A top Sn atom (originally bonded to 6 F) carrying 1 C2H5 (the surface has 1 F fewer) on SnF₄(001) (1.65 nm² surface cell) was studied in r2SCAN+rVV10, where its Bader net atomic charge (NAC) of Sn equals 2.41 e, its total Bader charge of the ligands equals -0.06 e, its outward displacement of the Sn atom equals 0.17 Å, its d_min(Sn–surface) equals 2.10 Å and its number of bonds still linking the Sn atom to the surface equals 4.

A top Sn atom (originally bonded to 5 O) carrying 3 OiPr (the surface has 3 H on its O atoms) on bare r-SnO₂(110) (r = rutile) (1.29 nm² surface cell) was studied in r2SCAN+rVV10 (remark: a state may be metastable; sensitive to the slab's thickness), where its Bader net atomic charge (NAC) of Sn equals 2.52 e, its total Bader charge of the ligands equals -1.84 e, its outward displacement of the Sn atom equals 2.35 Å, its d_min(Sn–surface) equals 2.08 Å and its number of bonds still linking the Sn atom to the surface equals 3.

A neutral Sn atom on Al's site in clean AlN(10-10) (1.23 nm² cell) was studied in r2SCAN+rVV10 (remark: the reference's carrier lies at the surface, so it depends on that one's depth), where its Bader charge of the Sn atom in the top atomic layer equals 1.47 e, its q_Bader(Sn), second atomic layer equals 2.05 e, its Bader partial charge on tin in the 3rd atomic layer equals 2.00 e, its net atomic charge of Sn from Bader analysis, fourth atomic layer equals 2.04 e and its Bader atomic charge of Sn in layer 6 equals 2.05 e.